Calculated properties

formula; symmetry; system; method; remark; result; expt.
Y-La-Pd-Cu compound YLaPdCu; F-43m, cubic; -; DFT-PBEsol; -; "density of states within about 0.2 eV of the Fermi level 0.776 states/eV per atom; mean Fermi velocity 4.264 10⁵ m/s; shear modulus (Hill average) 22.23 GPa; Young's modulus (Hill average) 60.89 GPa; elastic constant C11 110.1 GPa; elastic constant C12 61.51 GPa"; -
hafnium tin hydride (Hf3SnH); Pm-3m, cubic; -; MACE-MPA-0 (machine-learned potential); -; "shear modulus (Hill average) 49.05 GPa; Young's modulus (Hill average) 132.4 GPa; elastic constant C11 180.8 GPa; elastic constant C12 129.3 GPa; elastic constant C44 75.36 GPa; Poisson's ratio (Hill average) 0.349"; -
Mg3BN3 (magnesium boronitride); P4/mmm, tetragonal; -; DFT-PBEsol; doubtful: two programs disagree under PBEsol; lattice thermal conductivity along the c axis at 300 K 11.89 W/(m K); -
Ba-Sr-Zn-Cd compound Ba2Sr2ZnCd; Amm2, orthorhombic; -; PET-MAD-S 1.6 (machine-learned potential); -; formation energy -0.18 eV/atom; -
scandium cobalt carbide (ScCoC2); Amm2, orthorhombic; -; hybrid DFT (HSE06); -; lowest optical phonon at the zone centre (negative if imaginary) 213.2 cm⁻¹; -
Pd-Pt-Ag compound PdPt4Ag4; I4/mmm, tetragonal; -; DFT (LDA); doubtful: it includes the strain energy of another functional's geometry; energy of mixing from Pd5Ag4 and Pt5Ag4 in the I4/mmm structure 6.500 meV/atom; -
cesium rubidium palladium hydride (CsRbPdH4); P-4n2, tetragonal; -; DFT (r2SCAN); doubtful; hole mass (harmonic mean over directions) 8.813 m_e; -
chalcopyrite magnesium germanium diphosphide; -; +2.4% strain along [001], no Poisson relaxation; hybrid DFT (HSE06); -; computed band gap 2.28 eV; unstrained MgGeP2 (sphalerite, F-43m): band gap 2.0 eV
Cs2TiF4Cl2; C2/m, monoclinic; +1.6% (001) biaxial strain, out-of-plane dimension fixed; DSH; -; computed smallest direct gap 8.237 eV; -
beryllium zinc sulfide (BeZnS2); P-4m2, tetragonal; +3% strain along [001], no Poisson relaxation; DD-r²SCANH; -; computed smallest direct gap 4.806 eV; -
silver copper cobalt oxide (AgCuCo2O4); P-6m2, hexagonal; -; optB88-vdW; -; hole mass (harmonic mean over directions) 4.667 m_e; -
Al4PAs3; R3m; -; PET-OMAD-S (machine-learned potential); -; "lowest optical phonon at the zone centre (negative if imaginary) 55.82 cm⁻¹; mean lattice thermal conductivity at 300 K 42.05 W/(m K); lattice thermal conductivity across the c axis at 300 K 47.01 W/(m K); mean lattice thermal conductivity at 300 K with a single isotope of each element 42.05 W/(m K)"; -
Mg3Hg2SSe4; R3m, rhombohedral; -; hybrid DFT (HSE06); -; mean electron effective mass 0.12 m_e; -
RaSrSTe; R3m; -; hybrid DFT (HSE06); -; computed smallest direct gap 2.977 eV; -
1T-platinum(IV) sulfide; -; biaxially strained by -1.5% in the (10-10) plane; DFT (LDA); -; lowest optical phonon at the zone centre (negative if imaginary) 294.0 cm⁻¹; -
KZrAsO5; C2/c, monoclinic; -; optPBE-vdW; -; computed smallest direct gap 2.895 eV; -
strontium hafnium lead oxide (Sr3Hf2PbO9); P-3m1, trigonal; cell parameters taken from Ba3Hf2PbO9; DFT (r2SCAN); without LO-TO splitting; highest zone-center phonon frequency 793 cm-1; -
BaHSCl; P63mc, hexagonal; -; DD-r²SCANH; -; computed band gap 6.25 eV; -
Mn-Mo compound MnMo4; R-3m, rhombohedral; -; DFT-PBEsol; "not the ground state; without LO-TO splitting"; highest zone-center phonon frequency 237 cm-1; -
ordered Ta1.5Nb0.5C; Pm, monoclinic; -; DFT (LDA); -; density of states within about 0.2 eV of the Fermi level 0.275 states/eV per atom; -
Mg-Y-In compound Mg2Y3In; P-3m1, trigonal; -; hybrid DFT (HSE06); without LO-TO splitting; highest zone-center phonon frequency 231 cm-1; -
SnSiO4; I-4; at 5 GPa; DFT-PBEsol; -; volume 13.7 Å³/atom; -
copper manganese indium sulfide (CuMn2InS4); I-42m, tetragonal; -; PBEsol+SOC; -; mean electron effective mass 0.35 m_e; -
HfMoSe3Te; P3m1; -; r²SCAN+rVV10; -; density of states within about 0.2 eV of the Fermi level 0.284 states/eV per atom; -